Hf3SnO8 [P2] by DD-r2SCANH with spin-orbit coupling → calculated band-gap energy 6.5 eV
tetragonal Ga2TeS2(211) surface [I41md] by r2SCAN (remark: may be polar) → E_surf 0.6 J/m2
LiNbO3-type ZnSnO3 [R3c] by r2SCAN → mean linear thermal expansion coefficient at 300 K within the full quasi-harmonic approximation (r2SCAN) 7.5 ppm/K, proportion of the positive part of the thermal expansion coefficient α at 300 K cancelled by phonons with Grüneisen parameter γ < 0, from the r2SCAN functional 0.00 %, minimum principal CTE α_min at 300 K (r2SCAN) 6.6 ppm/K, largest principal thermal expansion coefficient at 300 K calculated with r2SCAN 8.7 ppm/K
tetragonal Hg2Cd2ZnTe5 [I-4m2] by r2SCAN+rVV10 → volume per atom 33 Å³/atom
trigonal Hf2(CN2)N2 [P-3m1], point defect Bi(Hf) by the study of a defect (r2SCAN, along one configuration coordinate) → defect luminescence FWHM at 300 K 0.50 eV, total Huang-Rhys (HR) factor of the defect centre 11.7
orthorhombic Sc3MgC4 [Immm] by r2SCAN → volume per atom 14 Å³/atom
Li2BaMg2Si2 [R-3m], (0001) surface by r2SCAN+rVV10 → workfunction 1.6 eV
BaSi4O9 [P321] by r2SCAN → ρ 3.98 g/cm3, decomposition energy ΔE_d (compound minus competing phases) 30 meV atom⁻¹, cohesive energy of the solid 6.39 eV atom⁻¹
tetragonal In4AsSe3 [I4/mmm], neutral point defect V(In) by r2SCAN+rVV10 → vacancy-induced change in total magnetic moment 0.00 μB
trigonal SnSiTe3 [P-31m] by r2SCAN+rVV10 → bulk elastic modulus 26 GPa
antifluorite magnesium germanide [Fm-3m], start: HSE06 by GW (G₀W₀@HSE06) → calculated band-gap energy 0.8 eV; vs observed: band gap 0.57 eV (0 K, indirect)
orthorhombic ZrNiGe(101) surface [Pnma], nonmagnetic calculation by r2SCAN → workfunction 3.5 eV